Simulation summary

HSE12s run on ordered In0.6Al0.4P (C2/m, #12), zinc replacing aluminum, 1-in-6 replacement finished: density of states N(E) averaged over approximately EF ± 0.4 eV = 0.375 states/eV per atom
r2SCAN run on Mg6GaSn (P4/mmm, #123) finished: density of states N(E) averaged over approximately EF ± 0.4 eV = 0.345 states/eV per atom
r2SCAN+rVV10 run on Co3Pt5 (Cmmm), neutral Pt vacancy (site 2 of 3), 32-atom cell finished: density of states N(E) averaged over approximately EF ± 0.4 eV = 0.819 states/eV per atom, degree of spin polarisation around EF = -46.57 %, total magnetic moment per cell = 33.1 μB, largest on-site spin moment = 2.298 μB
PBEsol run on RuCo2Ni3Al6 (P2/m, #10), indium replacing aluminum (site 2 of 3), 4.17% In doping finished: density of states N(E) averaged over approximately EF ± 0.4 eV = 0.440 states/eV per atom, degree of spin polarisation around EF = 3.62 %, total magnetic moment per cell = 2.41 μB, largest on-site spin moment = 0.315 μB
r2SCAN+SOC run on rhombohedral Ir3Te8 finished: density of states N(E) averaged over approximately EF ± 0.4 eV = 0.330 states/eV per atom
r2SCAN run on HfAuAg (I4mm, #107), neutral missing silver atom, simulation box of 27 atoms finished: density of states N(E) averaged over approximately EF ± 0.4 eV = 0.478 states/eV per atom
SCAN run on Sc6ZrSe8 (I4/mmm), neutral Se vacancy (5-fold site), 30-atom cell finished: density of states N(E) averaged over approximately EF ± 0.4 eV = 0.504 states/eV per atom
r2SCAN run on TaRhCu4 (F-43m, #216) finished: density of states N(E) averaged over approximately EF ± 0.4 eV = 0.373 states/eV per atom
PBEsol run on GaAl2N2As (P3m1), Hg substituting for Al (site 3 of 4), 1 in 16 finished: density of states N(E) averaged over approximately EF ± 0.4 eV = 0.100 states/eV per atom
BLYP run on MgTi4InC2 (P-6m2, #187), neutral indium antisite on the magnesium site, simulation box of 32 atoms finished: density of states N(E) averaged over approximately EF ± 0.4 eV = 0.602 states/eV per atom
r2SCAN run on Y2SiS (I41/amd, #141), chlorine replacing sulfur, 6.25% Cl doping finished: density of states N(E) averaged over approximately EF ± 0.4 eV = 0.174 states/eV per atom
r2SCAN run on TiCu3Al2 (P63/mmc), In substituting for Al, 1 in 12 finished: density of states N(E) averaged over approximately EF ± 0.4 eV = 0.445 states/eV per atom